PdHBr4 [C2/c, No. 15]; HSE06; largest unsigned sphere-projected magnetic moment among palladium sites: 0.52 μ_B
TlNaB2Cl8 [R-3, No. 148]; r2SCAN+rVV10; principal EFG component Vzz at the B site: -0.145 ×10²¹ V/m²; EFG asymmetry parameter η at the B site: 0.00; unsigned quadrupole coupling constant (QCC) of B: 0.142 MHz; position of the highest-frequency peak in the boron NQR spectrum: 0.071 MHz
FeCoSbO6 [P-31c, No. 163]; r2SCAN+U; unsigned quadrupole coupling constant (QCC) of O: 7.25 MHz; position of the highest-frequency peak in the oxygen NQR spectrum: 2.16 MHz
ScHfRuCu [P4mm]; r2SCAN; avg. Bader charge (Sc): 1.52 e; avg. Bader charge (Hf): 1.50 e; avg. Bader charge (Ru): -1.75 e; avg. Bader charge (Cu): -1.27 e
Ga3Ca3SbSi2O14 [P321, No. 150]; r2SCAN; electron effective mass in the ab plane: 0.48 m₀; effective mass of electrons along the crystallographic c axis: 0.47 m₀
Co10FeB3 [Fm-3m, No. 225]; r2SCAN; local magnetic moment on Fe: 3.12 μ_B; local magnetic moment on B: -0.12 μ_B
PuNiCl6 [C2/m, No. 12]; r2SCAN+U+rVV10; in-plane electron effective mass: 19 m₀; electron DOS effective mass: 17 m₀; Nc at 300 K: 1.8e+21 cm^-3; splitting between the lowest CB and the next like-spin CB: 0.24 eV; hole effective mass: 3.2 m₀; in-plane hole mass: 2.7 m₀
BiSnInLa [Pmmm, No. 47]; r2SCAN+rVV10; imaginary part of the interband dielectric function at 0.5 eV: 82; imaginary part of the interband dielectric function at 0.75 eV: 68; imaginary part of the interband dielectric function at 1 eV: 46; imaginary part of the interband dielectric function at 1.25 eV: 33; imaginary part of the interband dielectric function at 1.5 eV: 21; imaginary part of the interband dielectric function at 2 eV: 17